At the Boltzmann equation in the hybrid HSE06, with Mg's mass set to 65.4 level, MgZn2Te3 in Cc (temperature: 300, mass of: Mg, mass: 65.4) shows a share of the heat-carrying phonons' scattering that is by four-phonon collisions at 300 K by the Boltzmann equation in HSE06, with one element's mass changed of 17.2 %, a free path beyond which half of the heat is carried at 300 K by the Boltzmann equation in HSE06, with one element's mass changed of 272.6 nm, a lattice thermal conductivity along a at 300 K by the Boltzmann equation in HSE06, with one element's mass changed of 11.26 W/(m K), a lattice thermal conductivity along b at 300 K by the Boltzmann equation in HSE06, with one element's mass changed of 10.41 W/(m K) and a lattice thermal conductivity along c at 300 K by the Boltzmann equation in HSE06, with one element's mass changed of 11.10 W/(m K).